DFT results

r2SCAN+rVV10 gives substitutional Ni on the Ag site in Ag<sub>3</sub>Na<sub>2</sub>KP<sub>2</sub> (R-3m, #166) (sublattice concentration 1/12) a net spin moment of the cell of 1 μB and a largest spin moment on one atom of 0.748 μB.

DFT-PBEsol gives substitutional Bi on the Pb site in Pb<sub>2</sub>AgClBr<sub>4</sub> (C2/m, #12) (sublattice concentration 1/6) a net spin moment of the cell of 1 μB and a largest spin moment on one atom of 0.399 μB.

HSE06+D3(BJ) predicts that a neutral Se vacancy defect (site 1 of 3) in V<sub>2</sub>Se<sub>3</sub> (C2/m, #12) (periodic cell with 30 atoms) (remark: doubtful) has a net spin moment of the cell of 2 μB and a largest spin moment on one atom of 2.054 μB.

DFT-r2SCAN predicts that substitutional Zr on the Al site in AlWO<sub>4</sub> (C2/m, #12) (sublattice concentration 1/6) (remark: doubtful: the cell's symmetry or starting geometry may have kept it from a lower structure) has a net spin moment of the cell of 1 μB and a largest spin moment on one atom of 0.521 μB.

HSE06+D3 gives As substituting for Se (site 1 of 2) in BPSe4 (P222) (1 in 32) (remark: doubtful: two programs disagree under rVV10) a net spin moment of the cell of 1 μB.

WC gives neutral Al on the As site in ordered Ga<sub>0.25</sub>Al<sub>0.75</sub>P<sub>0.5</sub>As<sub>0.5</sub> (P-4m2, #115) (periodic cell with 32 atoms) (remark: doubtful: the moment doesn't fit the electron count, so bands are partly filled on this k-mesh) a net spin moment of the cell of 0.626 μB and a largest spin moment on one atom of 0.078 μB.

mBEEF predicts that N substituting for O (site 3 of 5) in alpha-NiMoO4 (C2/m) (6.25% N) has a net spin moment of the cell of 7 μB and a largest spin moment on one atom of 1.645 μB.

DFT-r2SCAN predicts that substitutional Sb on the S site (3-fold site) in aluminum sulfide (I4<sub>1</sub>md, #109) (sublattice concentration 1/24) has a net spin moment of the cell of 1 μB and a largest spin moment on one atom of 0.319 μB.

r2SCAN+rVV10 predicts that substitutional Mg on the In site (site 4 of 6) in In<sub>6</sub>PAs<sub>4</sub>Sb (P3m1, #156) (sublattice concentration 1/18) (remark: doubtful: the moment doesn't fit the electron count, so bands are partly filled on this k-mesh) has a net spin moment of the cell of 0.550 μB and a largest spin moment on one atom of 0.048 μB.

AM05 predicts that substitutional Bi on the Sn site in Sn<sub>2</sub>Rb<sub>2</sub>O<sub>3</sub> (R-3m, #166) (25% Bi-doped) (remark: doubtful) has a net spin moment of the cell of 0.257 μB and a largest spin moment on one atom of 0.102 μB.

DFT-PBEsol gives a neutral Mn vacancy defect in MnMg<sub>3</sub>O<sub>4</sub> (Cmmm, #65) (periodic cell with 32 atoms) a net spin moment of the cell of 4.996 μB and a largest spin moment on one atom of 4.096 μB.

DFT-PBEsol gives a neutral F vacancy in Cs2CaMnF6 (Fm-3m) (30-atom cell) (remark: doubtful: the moment doesn't fit the electron count, so bands are partly filled on this k-mesh) a net spin moment of the cell of 14.12 μB and a largest spin moment on one atom of 4.362 μB.

DFT-r2SCAN gives a neutral Ga vacancy defect (site 2 of 2) in ordered In<sub>0.4</sub>Ga<sub>0.6</sub>N (Imm2, #44) (periodic cell with 30 atoms) a net spin moment of the cell of 3 μB and a largest spin moment on one atom of 0.657 μB.

DFT-PBEsol predicts that substitutional Au on the Ga site in 3R-copper gallium oxide (7.69% Au-doped) has a net spin moment of the cell of 2 μB and a largest spin moment on one atom of 0.728 μB.

BEEF-vdW gives substitutional Gd on the Sr site in tetragonal strontium titanate (I4/mcm, #140) (sublattice concentration 1/8) (remark: doubtful) a net spin moment of the cell of 6.565 μB and a largest spin moment on one atom of 6.706 μB.

DFT-r2SCAN predicts that Ga substituting for Si in Zn2SiO5 (Imm2) (1 in 4) has a net spin moment of the cell of 1 μB and a largest spin moment on one atom of 0.195 μB.

DFT-r2SCAN gives substitutional Ir on the Pt site in PtFe<sub>2</sub> (Fd-3m, #227) (sublattice concentration 1/8) (remark: doubtful) a net spin moment of the cell of 48.34 μB.

DFT-PBEsol predicts that Nb substituting for Ge in α-GeTe (R3m) (1 in 27) has a net spin moment of the cell of 3 μB and a largest spin moment on one atom of 1.719 μB.

SCAN+rVV10 predicts that neutral Ag on the Cu site in BiCu<sub>2</sub>AgF<sub>8</sub> (I422, #97) (periodic cell with 24 atoms) (remark: doubtful: a missing or small moment may come from starting with too little spin, or none) has a net spin moment of the cell of 2.004 μB.

DFT-PBEsol predicts that substitutional Zr on the Ti site in VTiO<sub>3</sub> (R-3, #148) (sublattice concentration 1/8) has a net spin moment of the cell of 0.000 μB and a largest spin moment on one atom of 1.575 μB.

vdW-DF2 gives substitutional Hg on the Al site in delafossite silver aluminate (R-3m, #166) (sublattice concentration 1/7) a net spin moment of the cell of 0.999 μB and a largest spin moment on one atom of 0.137 μB.

DFT-r2SCAN gives a neutral Hg vacancy defect in ordered Mg<sub>0.25</sub>Cd<sub>0.5</sub>Hg<sub>0.25</sub>S (Pm, #6) (periodic cell with 32 atoms) a net spin moment of the cell of 1.934 μB and a largest spin moment on one atom of 0.250 μB.

DFT-HSE06 predicts that substitutional Ni on the Mn site (3-fold site) in Mn<sub>6</sub>B<sub>2</sub>Si (Immm, #71) (sublattice concentration 1/24) (remark: doubtful: the cells may be in different spin or electronic states, so their differences needn't come from the stated change) has a net spin moment of the cell of 64.34 μB.

HSEsol gives a neutral Ti vacancy defect (site 1 of 3) in Al<sub>2</sub>CrTi<sub>3</sub>C<sub>2</sub> (P3m1, #156) (periodic cell with 32 atoms) (remark: doubtful) a net spin moment of the cell of 5.828 μB.